Calculated properties

Formula & Symmetry & System & Method & Remark & Work function [eV] \\
\hline
SrGaSi & P-6m2 & (11-20) surface, 16.6 Å film & HSE & - & 3.76 \\
VP$_4$ & C2/c & (001)-oriented surface, thickness t = 5.4 Å & r²SCAN+rVV10 & - & 5.23 \\
In$_4$GeS$_3$ & I4/mmm & (100)-oriented surface, thickness t = 5.6 Å & BEEF-vdW & - & 4.66 \\
CaNiAgGe & P4/nmm & (100) surface, 3.9 Å film & GGA-PBEsol & - & 4.07 \\
Ti$_2$Zn$_5$Si & Pbam & (100)-oriented surface, thickness t = 10.9 Å & HSE & - & 3.36 \\
EuTiO3Cl & - & (100) film, about 9 Å thick, with Se for the outermost O & GGA-PBEsol & - & 6.30 \\
CsCo$_2$P$_2$ & I4/mmm & (100)-oriented surface, thickness t = 3.6 Å & HSE & doubtful & 3.95 \\
Zr$_2$PdAl & P4/mmm & (110)-oriented surface, thickness t = 4.2 Å & HSE & - & 3.77 \\
SrNiCu$_2$ & R3m & (11-20)-oriented surface, thickness t = 6.2 Å & r²SCAN & - & 3.49 \\
MgY$_2$Ag & - & (110)-oriented film, around 10 angstroms thick, outermost silver swapped out for gold & GGA-PBEsol & - & 3.62 \\
Ni$_5$Al$_3$ & Pbam & (100)-oriented surface, thickness t = 9.9 Å & r²SCAN & - & 4.44 \\
Y$_3$Co$_2$Ni & P4/mmm & (110)-oriented surface, thickness t = 9.4 Å & r²SCAN+rVV10 & - & 3.60 \\
Mg$_2$LaAu$_4$Zn & R-3m & (11-20)-oriented surface, thickness t = 11.3 Å & HSEsol & - & 3.94 \\
Zr$_6$GeBi$_2$ & P-62m & (10-10)-oriented surface, thickness t = 6.6 Å & r²SCAN & - & 3.69 \\
InTeS$_2$ & R-3m & (10-10)-oriented surface, thickness t = 4.4 Å & HSE & doubtful & 5.42 \\
Sc$_2$Ir$_6$B & Fm-3m & (111)-oriented surface, thickness t = 9.2 Å & DFT-LDA & - & 5.01 \\